At the PBEsol on r²SCAN geometries level, Re on Ni's site in amorphous Ni55W45 (mean over sites) (remark: not checked against measurements; a learned potential made the glass; only 1 site gave a value; sites were chosen for an easy hop of the host's atom) shows a migration barrier into a neighboring Ni vacancy of 0.36 eV.